r²SCAN+D3(BJ)-ATM predicts that ordered LiZnAs0.75P0.25 in Cm has an average electron effective mass of 0.19 m₀. SCAN predicts that LaPd2As2 in I4/mmm (on the lattice of CaPd2As2) has a DOS within ~0.2 eV of EF of 0.297 states/eV per atom. DFT-PBEsol gives AgHg2InSe2Te2 in Fmm2 a compression modulus of 47 GPa. PET-MAD-S 1.6 (machine-learned potential) gives In3Ru in P42/mnm (+3.6% shear deformation between [001] and [110]) (remark: without LO-TO splitting) a maximum zone-center phonon frequency (no LO-TO splitting) of 244 1/cm. DFT-r2SCAN gives AuCuRb2Se2 in C2/m (+1% [100] uniaxial strain) a V/N of 34.5 Å3/atom. TM gives ordered AlAs0.5Sb0.5 in P3m1 (+0.5% (0001) biaxial strain) an energy difference ΔE with respect to the unstrained lattice of 0.549 meV/atom and a mean biaxial stress (tension positive) of 0.685 GPa. DFT-PBEsol gives AsIrTe in P213 a V/N of 19.6 Å3/atom. DFT-r2SCAN predicts that Ti4C3N in Pm-3m has a V/N of 9.9 Å3/atom. SevenNet-l3i5+D3(BJ) (machine-learned potential) gives NaPbTlBr6 in P312 a compression modulus of 21 GPa. TASK gives C2SiZr in P3m1 (-1.2% (0001) biaxial strain) a calculated minimum direct band gap of 1.143 eV. DFT (LDA) predicts that ReS4Sn in Cm has a V/N of 19.1 Å3/atom. sX-LDA gives Ge2Si in I41/amd (+1% (110) biaxial strain) a calculated Eg of 0.54 eV.